DFT results

| Crystal | Symmetry | Method | Theoretical energy band gap [eV] |
|---|---|---|---|
| Al3InSb3N | R3m | PBE | 0.00 |